Computed values

Compound  Case  Theory  Remark  Result
gas-phase reaction WF5(hmds) → WF5 + hmds  hmds: bis(trimethylsilyl)amido  a collision-limit estimate on PBE0-D3(BJ)  not checked against measurements  log₁₀ of the upper-bound high-pressure-limit rate coefficient in s⁻¹ at 200 °C -15.1; log₁₀ of the upper-bound high-pressure-limit rate coefficient in s⁻¹ at 300 °C -8.6; log₁₀ of the upper-bound high-pressure-limit rate coefficient in s⁻¹ at 400 °C -4.1
low-density a-InGaZnO4 model with ρ = 5.53 g·cm⁻³  In atom (neighbours O at 2.08, 2.10, 2.19, 2.20, 2.21 and 2.56 Å; nearest metal In at 3.26 Å), melt-quench model no. 5, without defects  r2SCAN ΔSCF  not checked against measurements; a learned potential made the glass  In 3d core-level binding energy shift relative to the In average in the defect-free film -0.44 eV